First-principles data

| crystal | space group | theory | result |
|---|---|---|---|
| Ba6Ti5OS15 | No. 20 | DFT (r2SCAN) | electron effective mass along the a axis 0.78 m0; electron effective mass along b 1.3 m0; electron effective mass m_e* along the c direction 3.2 m0 |
| perovskite GdRhO3 | - | DFT (r2SCAN) | electron effective mass along the a axis 1.8 m0; electron effective mass m_e* along the c direction 1.9 m0 |
| AgInO(SeO4) | No. 15 | DFT (r2SCAN) | electron effective mass along b 0.31 m0; electron mass 11° off the c-axis 0.33 m0; effective mass of conduction electrons along a direction inclined 11° to the reciprocal lattice vector a* 0.42 m0 |
| CaV2O4 | No. 20 | r²SCAN+U | electron effective mass m_e* along the c direction 6.6 m0 |